{"compound": "Ta4SiC3", "space_group": "P63/mmc, hexagonal", "method": "r²SCAN", "G [GPa]": 139, "modulus of elasticity [GPa]": 359}
{"compound": "RbSr5Cr8P8", "space_group": "Amm2, orthorhombic", "method": "r2SCAN+rVV10", "G [GPa]": 19, "modulus of elasticity [GPa]": 48}
{"compound": "RuTaO5", "space_group": "Cc, monoclinic", "method": "r²SCAN", "G [GPa]": 85, "modulus of elasticity [GPa]": 215}
{"compound": "Cs2RbAl2AsSe3", "space_group": "P21/m", "method": "r2SCAN+rVV10", "G [GPa]": 11, "modulus of elasticity [GPa]": 29}
{"compound": "thorium nitride fluoride (ThNF)", "space_group": "R-3m, rhombohedral", "method": "r2SCAN+rVV10", "G [GPa]": 61, "modulus of elasticity [GPa]": 158}
{"compound": "zirconium triiodide (ZrI3)", "space_group": "P63/mcm, hexagonal", "method": "r2SCAN+D3", "G [GPa]": 11, "modulus of elasticity [GPa]": 26}
{"compound": "K12(AsO5)(AsO4)3", "space_group": "P1, triclinic", "method": "r2SCAN+rVV10", "G [GPa]": 14, "modulus of elasticity [GPa]": 38}
{"compound": "Pd3Pb3Bi4", "space_group": "I422, tetragonal", "method": "r2SCAN+rVV10", "G [GPa]": 18, "modulus of elasticity [GPa]": 49}
{"compound": "PtGe3O8", "space_group": "P-421m, tetragonal", "method": "GGA-PBEsol", "G [GPa]": 114, "modulus of elasticity [GPa]": 296}
{"compound": "SrCa5Cd2O8", "space_group": "Cmmm, orthorhombic", "method": "r²SCAN", "G [GPa]": 70, "modulus of elasticity [GPa]": 176}
{"compound": "ScMnFe5InSn5", "space_group": "Cmmm, orthorhombic", "method": "r²SCAN", "G [GPa]": 65, "modulus of elasticity [GPa]": 162}
{"compound": "Sm2HfN3", "space_group": "P21/m, monoclinic", "method": "r²SCAN", "G [GPa]": 135, "modulus of elasticity [GPa]": 328}
{"compound": "CuZn10Ga3Al4V6N24", "space_group": "P1, triclinic", "method": "r²SCAN", "G [GPa]": 79, "modulus of elasticity [GPa]": 208}
{"compound": "silicon disulfide (SiS2)", "space_group": "P21/c, monoclinic", "method": "r2SCAN+rVV10", "G [GPa]": 11, "modulus of elasticity [GPa]": 28}
{"compound": "actinium triiodide (AcI3)", "space_group": "Cmcm, orthorhombic", "method": "r2SCAN+rVV10", "G [GPa]": 12, "modulus of elasticity [GPa]": 29}
{"compound": "MgGa2GeP4", "space_group": "Pmn21, orthorhombic", "method": "r²SCAN", "G [GPa]": 44, "modulus of elasticity [GPa]": 111}
{"compound": "Co3GeSi5", "space_group": "P3m1, trigonal", "method": "r²SCAN", "G [GPa]": 71, "modulus of elasticity [GPa]": 189}
{"compound": "ScInP2", "space_group": "P3m1, trigonal", "method": "r2SCAN+rVV10", "G [GPa]": 31, "modulus of elasticity [GPa]": 82}
{"compound": "neodymium oxybromide (NdOBr)", "space_group": "P4/nmm, tetragonal", "method": "r2SCAN+rVV10", "G [GPa]": 32, "modulus of elasticity [GPa]": 79}
{"compound": "CsIr2B2", "space_group": "I4/mmm", "method": "r²SCAN", "G [GPa]": 39, "modulus of elasticity [GPa]": 100}
{"compound": "BaLa5Al2N2", "space_group": "P4/mmm, tetragonal", "method": "r²SCAN", "G [GPa]": 37, "modulus of elasticity [GPa]": 91}
{"compound": "Cd3AsCl3", "space_group": "Pm, monoclinic", "method": "r2SCAN+rVV10", "G [GPa]": 7, "modulus of elasticity [GPa]": 20}
{"compound": "CdAl2SiAs4", "space_group": "I-4, tetragonal", "method": "r2SCAN+rVV10", "G [GPa]": 39, "modulus of elasticity [GPa]": 100}
{"compound": "Ba8Bi3SbSe2", "space_group": "C2, monoclinic", "method": "r²SCAN", "G [GPa]": 15, "modulus of elasticity [GPa]": 39}
{"compound": "Y3Ni2ZnN", "space_group": "Fd-3m, cubic", "method": "r²SCAN", "G [GPa]": 48, "modulus of elasticity [GPa]": 125}
{"compound": "Dy2NF2", "space_group": "P-3m1, trigonal", "method": "r2SCAN+rVV10", "G [GPa]": 72, "modulus of elasticity [GPa]": 183}
{"compound": "Ba3Pt2Te", "space_group": "P63/mmc, hexagonal", "method": "r2SCAN+rVV10", "G [GPa]": 16, "modulus of elasticity [GPa]": 43}
{"compound": "CsNaSiAs2", "space_group": "Cmme, orthorhombic", "method": "r2SCAN+rVV10", "G [GPa]": 11, "modulus of elasticity [GPa]": 27}
{"compound": "CdInAsTe", "space_group": "Pmn21", "method": "r²SCAN", "G [GPa]": 20, "modulus of elasticity [GPa]": 53}
{"compound": "Mg8Bi7", "space_group": "P-3m1, trigonal", "method": "r2SCAN+rVV10", "G [GPa]": 6, "modulus of elasticity [GPa]": 16}
{"compound": "In3Ga5O12", "space_group": "Ia-3d, cubic", "method": "r²SCAN", "G [GPa]": 74, "modulus of elasticity [GPa]": 194}
{"compound": "B2TeO6", "space_group": "P21/c, monoclinic", "method": "r2SCAN+D4", "G [GPa]": 49, "modulus of elasticity [GPa]": 116}